Calculated properties

* Ag9 La1 Zn3 (C2/m, monoclinic): r2SCAN volume 18.1 Å^3/atom
* Ga3 Pt1 V12 (Pmmm, orthorhombic): r2SCAN volume 13.7 Å^3/atom
* Nb1 Ta5 Te12 (C2/m, monoclinic): r2SCAN+rVV10 volume 27.5 Å^3/atom
* ordered Ba₀.₅Ca₀.₅Si (Amm2, orthorhombic): r2SCAN volume 28.3 Å^3/atom
* Ca1 F5 Rb4 (I4/m, tetragonal): r2SCAN volume 25.3 Å^3/atom
* Ba1 Co5 La4 O15 (P1̄, triclinic): r2SCAN+U volume 11.8 Å^3/atom
* Ca1 Fe1 Ge2 Pd1 (I4̄m2, tetragonal): r2SCAN volume 18.2 Å^3/atom
* In4 La1 Sc1 Y2 (R3̄m, rhombohedral): r2SCAN volume 26.7 Å^3/atom
* Ca1 Ge1 Ru2 Si1 (I4mm, tetragonal): r2SCAN volume 17.4 Å^3/atom
* Ba1 Ge1 Ni2 (Pmmn, orthorhombic): r2SCAN volume 20.5 Å^3/atom
* Cr3 Cu2 Nb1 S8 (P222₁, orthorhombic): r2SCAN volume 17.5 Å^3/atom
* Ba3 Ga2 O8 Zr1 (P3̄m1, trigonal): r2SCAN volume 15.7 Å^3/atom
* VPO₄·2H₂O (P2₁/c, monoclinic): r2SCAN+U volume 9.4 Å^3/atom
* Fr2CeCuCl6 (Fm-3m): r2SCAN+U volume 30.2 Å^3/atom
* FeRuP2 (P21/m): r2SCAN volume 12.4 Å^3/atom
* Am4 O9 Y1 (Imm2, orthorhombic): r2SCAN volume 14.1 Å^3/atom